Calculated properties

## rhombohedral InGa3AlSb5 (R3m, no. 160), +2% biaxial strain parallel to (0001), zero out-of-plane strain
HISS results
calculated band gap: 0.6 eV

## BSb (F-43m)
WC results
calculated band gap: 0.7 eV

## tetragonal CsKPdH2 (I4mm, no. 107), in the unit cell of RbKPdH2
MGGAC results
calculated band gap: 1.4 eV

## wurtzite SiC, sheared by +6.75% between the [11-20] and [1-100] axes
r2SCAN results
calculated band gap: 2.2 eV
lab value: unstrained SiC (2H, P63mc): band gap = 3.33 eV (indirect)

## orthorhombic MgZn2Se2Te (Cmc2_1, no. 36)
PBEsol results
calculated band gap: 1.1 eV

## monoclinic Ta3Nb3As3Sb2P (C2, no. 5)
vdW-DF2 results
calculated band gap: 0.0 eV

## PS (C2/c)
HLE16 results
calculated band gap: 2.7 eV

## orthorhombic Ag2HgSnS2Se2 (Fmm2, no. 42)
HSE06 results
calculated band gap: 0.6 eV

## InGaSSe (Pmn21)
N12-SX results
calculated band gap: 2.0 eV

## HfTaNb2C2 (P3m1), on the lattice of TiTaNb2C2
HSE06 results
calculated band gap: 0.0 eV

## cubic NaScRuH6 (F-43m, no. 216), in the unit cell of NaYRuH6
GW (G0W0@r2SCAN) results
calculated band gap: 3.5 eV

## monoclinic InGaAl2N3As (Cm, no. 8)
r2SCAN results
calculated band gap: 0.8 eV